hydrogenated amorphous silicon carbonitride (SiCN:H) with 21% H (modelled as Si46N32C26H28), one NH3 molecule, at one cell's bottleneck, in a ring of 10 Si, 6 C and 4 N atoms, centred 1.79 Å from the nearest atom of the undisturbed glass, closest contact H to N 1.85 Å; r2SCAN on r2SCAN+rVV10 geometries (remark: not checked against measurements; the glass is a bond-switching model; for the intact gas, which may also react with the glass; counted from a lower form of the glass); migration energy E_m (deepest site to the peak of the lowest-barrier path across the glass) 2.22 eV
a-Hf₂Si₂O₅N₂, one triplet O2 molecule, at one cell's bottleneck, in a ring of 2 Hf, 4 Si, 2 N and 4 O atoms, centred 1.84 Å from the nearest atom of the undisturbed glass, closest contact O to O 2.32 Å; PBE0-D3(BJ) on r2SCAN+rVV10 geometries (remark: not checked against measurements; a learned potential made the glass; the search can miss sites where the gas takes an electron or reacts; for the intact gas, which may also react with the glass; the gas is partly an ion, which semilocal DFT favours; some of the gas's spin passes to the glass); migration energy E_m (deepest site to the peak of the lowest-barrier path across the glass) 2.10 eV
a-TiSi₂O₆, one Ne atom, at one cell's bottleneck, in a ring of 3 Ti, 4 Si and 7 O atoms, centred 2.22 Å from the nearest atom of the undisturbed glass, closest contact Ne to O 2.40 Å; PBE0-D3(BJ) on r2SCAN+rVV10 geometries (remark: not checked against measurements; a learned potential made the glass; counted from a lower form of the glass); migration energy E_m (deepest site to the peak of the lowest-barrier path across the glass) 0.58 eV
a-HfAl₂O₅, one Kr atom, at one cell's bottleneck, in a ring of 4 Al, 1 Hf and 5 O atoms, centred 1 Å from the nearest atom of the undisturbed glass, closest contact Kr to O 2.55 Å; PBE0-D3(BJ) on r2SCAN+rVV10 geometries (remark: not checked against measurements; a learned potential made the glass; bonds of the glass change; one of the path's saddles is unconfirmed, so the barrier may be too low; a lower path may be missing; counted from a lower form of the glass); migration energy E_m (deepest site to the peak of the lowest-barrier path across the glass) 3.88 eV
Si₃₀B₈O₇₂ model of borosilicate glass with four B for every 15 Si, one CO2 molecule, at one cell's bottleneck, in a ring of 8 Si, 2 B and 10 O atoms, centred 1.78 Å from the nearest atom of the undisturbed glass, closest contact C to O 2.39 Å; r2SCAN on r2SCAN+rVV10 geometries (remark: not checked against measurements; the glass is a bond-switching model; a lower site may be missing); migration energy E_m (deepest site to the peak of the lowest-barrier path across the glass) 1.43 eV
a-Al₂SiO₅, one Ne atom; PBE0-D3(BJ) on r2SCAN+rVV10 geometries (remark: not checked against measurements; a learned potential made the glass; in some cells counted from a lower form of the glass); activation energy for diffusion, from the most stable site to the top of the easiest path through the glass (median of 5 cells) 1.65 eV